DFT results

compound, symmetry, method, remark, result
CoBe4Si, F-43m, PBEsol, -, shear modulus 137 GPa; Young's modulus 319 GPa
pyrite-type CdS₂, -, r2SCAN, -, density 4.59 g/cm³; energy above competing phases 51 meV/atom; cohesive energy 2.82 eV/atom
Yb₃LuNiCu₃Sn₄ (011) surface, "Pmc2₁, no. 26", r2SCAN, "on the Yb3LuCu2Sn2 side of (011), with the saddle 0.35 eV below the gas", barrier to splitting gaseous NH3 in r2SCAN 0.00 eV
dihafnium nitride, "P3̄m1, no. 164", r2SCAN, -, density 13.25 g/cm³; energy above competing phases -2 meV/atom; cohesive energy 7.20 eV/atom; states at Fermi level 0.71 per eV per atom